Computed values

When Si: the Si(001) surface with 1 Al and 2 O added, structure da896a is calculated with PBEsol, the energy from the start is -1.54 eV.